YMg₂Au (F4̄3m) / r2SCAN meta-GGA / reflectance dip wavelength: 540 nm / reflectance at the local minimum of the reflection spectrum: 34 %
BiCuMg₃₀O₃₂ (P4/mmm) / r2SCAN meta-GGA / atomic volume: 9.6 Å3/atom
NaLi₃Np₂Se₆ (C2/m) / r2SCAN shifted to the HSE06 gap / 589 nm refractive index for polarization 14° off the c-axis: 2.75 / refractive index n at 15° from [010] (λ = 589 nm): 2.87 / principal refractive index at 589 nm (axis close to the bc-plane normal): 3.31
NaCdIn2(PO4)3 (C2/c) / r2SCAN shifted to the HSE06 gap / threshold energy for direct absorption of 1 per micrometer: 6.12 eV / calculated absorption onset relative to the band gap: 1.00 eV / threshold energy for direct absorption of 10 per micrometer: 6.98 eV / direct absorption coefficient at 589 nm: 0.00 per μm / maximum theoretical PV efficiency for a 0.5-micrometer-thick absorber (direct absorption only): 0.0 %
CsKPb2As2 (P3m1) / r2SCAN + SOC / valence-band spin-splitting energy: 140 meV / CB spin splitting: 310 meV / conduction-band spin-splitting coefficient α: 2.3 eV Å
AgRhF₄ (P2₁/c) / r2SCAN meta-GGA / m_e* (8° from [001]): 2.9 m_e / electron effective mass along the b axis: 2.9 m_e / m_e* at 8° from the (100) plane normal: 14 m_e
Cs3YBi2S6 (C2/m) / r2SCAN+rVV10 / nearest-neighbour Y–S distance: 2.77 angstrom / nearest-neighbour Bi–S distance: 2.85 angstrom / nearest-neighbour Cs–S distance: 3.44 angstrom
NiInTeO₆ (P4₂nm) / r2SCAN+U shifted to the HSE06 gap / ordinary refractive index at 589 nm: 2.55 / refractive index n_c at 589 nm: 3.43
La₂Zn₄SnGe₃ (P4̄m2) / r2SCAN meta-GGA / lanthanum electric field gradient (V_zz): 2.21 ×10²¹ V/m² / asymmetry parameter η of the La EFG tensor: 0.34 / La quadrupolar coupling magnitude: 11.0 MHz / highest zero-field quadrupole resonance frequency of the La nuclei: 2.33 MHz / tin electric field gradient (V_zz): -16.6 ×10²¹ V/m² / asymmetry parameter η of the Sn EFG tensor: 0.00
TmPd₂Si (Pnma) / r2SCAN meta-GGA / interband part of Im ε(ω) at a photon energy of 0.5 eV: 46 / interband part of Im ε(ω) at a photon energy of 0.75 eV: 35 / interband part of Im ε(ω) at a photon energy of 1 eV: 27 / interband part of Im ε(ω) at a photon energy of 1.25 eV: 27 / interband part of Im ε(ω) at a photon energy of 1.5 eV: 27 / interband part of Im ε(ω) at a photon energy of 2 eV: 23
Cs4Hg3Br10 (I4/mmm) / r2SCAN+rVV10 / interband absorption edge: 1.00 eV / solar absorptance α_s (opaque): 85 % / VLT (10 nm film): 82 % / spectral width of the indefinite-permittivity range: 0.00 eV / average interband dielectric loss factor ε″ over the 800–2500 nm band: 0.85
CsBiMnCl₆ (P312) / r2SCAN+U+rVV10 / nearest-neighbour Mn–Cl distance: 2.55 angstrom / nearest-neighbour Bi–Cl distance: 2.72 angstrom / nearest-neighbour Cs–Cl distance: 3.43 angstrom
NiAl2O4 (P4122) / r2SCAN+U / net spin moment: 0.00 μ_B/atom
MnNiCuGa (F4̄3m) / r2SCAN meta-GGA / bulk modulus K: 147 GPa
EuH2 (Pnma) / r2SCAN meta-GGA / B/G ratio: 1.47 / P-wave velocity V_P: 3.66 km/s / transverse sound velocity: 2.19 km/s / average sound velocity: 2.42 km/s / Debye temperature: 304 K / minimum lattice thermal conductivity: 0.79 W/(m·K)
YCu₆In₆ (Immm) / r2SCAN meta-GGA / average Bader volume per Y atom: 16.4 Å³ / average Bader volume per Cu atom: 14.6 Å³ / average Bader volume per In atom: 20.4 Å³